## near-interface Ga dangling bond (three N neighbours) with an extra Cl, SiO<sub>2</sub> on polar-face GaN, 0.6 Å deep in GaN, interface 1, Ga-face (0001) GaN/SiO<sub>2</sub>
HSE results
remark: one site in one model; shallow levels aren't counted; a lower structure may be missing; the passivant doesn't stay bonded at the defect; the defect moves or rebonds away from this site
stable charge across the gap of GaN: 0.00 e